Simulation summary

Formula, Symmetry, System, Method, Remark, Result
AgAuMgBa, R3m, -, DFT-LDA, doubtful: it includes the strain energy of another functional's geometry, formation enthalpy -0.4 eV atom⁻¹
UPS, P4/nmm, "Sb substituting for S, 12.5% Sb", DFT (PBEsol), -, density of states within about 0.4 eV of the Fermi energy 1.663 states/eV per atom; spin polarization ratio near the Fermi energy 60.23 %; net spin magnetic moment per cell 14.63 μB; largest local magnetic moment (spin contribution) 1.733 μB
VNiNa2F7, Imma, -, hybrid DFT (HSE06), not the ground state; doubtful, theoretical widest gap in the density of states around EF 3.459 eV
ZnTa4C2P, P-6m2, "In substituting for Zn (In_Zn), 1 out of 4", optB88-vdW, doubtful: it includes the strain energy of another functional's geometry, ΔE_sub 0.0 eV
Sc2YS3, P-3m1, "(10-10)-oriented surface, 12.9 Å thick film", r²SCAN+SOC, doubtful: it includes the strain energy of another functional's geometry, surface energy 1.2 J/m²
VZn2AcN4, I-42m, -, r²SCAN+SOC, -, reciprocal of the direction-averaged inverse hole effective mass 0.698 mₑ
Zn8Cu3Ca3, C2/m, "neutral missing Cu atom (v_Cu) (4-fold site), calculated in a cell of 28 atoms", DFT (PBEsol), -, density of states within about 0.4 eV of the Fermi energy 0.410 states/eV per atom
AgAuScY, F-43m, "(110)-oriented surface, 4.9 Å thick film", DFT (PBEsol), -, surface energy 1.1 J/m²
LaMg8, I4/mmm, -, DFT (r2SCAN), -, average volume per atom 25 Å3/atom
Pd6AuSb2, C2/m, "(010) surface, 6.2 Å film", hybrid DFT (HSE06), doubtful: it includes the strain energy of another functional's geometry, surface energy 1.1 J/m²
Al2Rb2Se3S, P1, -, HSE12s, -, theoretical energy band gap 3.8 eV
Al4AgCo2Ir, R-3m, "(11-20)-oriented surface, 10.4 Å thick film", DFT (PBEsol), -, density of states within about 0.2 eV of the Fermi energy 0.571 states/eV per atom
NiMgCaGe2, I-4m2, -, DFT (PBEsol), -, density of states within about 0.4 eV of the Fermi energy 0.488 states/eV per atom
Co7Pt6, R-3m, "(10-11) surface, 12.1 Å film", DFT (PBEsol), -, surface energy 2.2 J/m²
NiPt4Sr2Si3, P-4m2, "neutral Pt-on-Si antisite defect (Pt_Si) (4-fold site), supercell size: 30 atoms, reference: pure elements", PET-OMat-S (machine-learned potential), -, E_form 0.4 eV
HfCoFeSi2, I-4m2, "neutral Si-on-Co antisite defect (Si_Co), supercell size: 25 atoms, reference: pure elements", hybrid DFT (HSE06), doubtful: it includes the strain energy of another functional's geometry, E_form 1.8 eV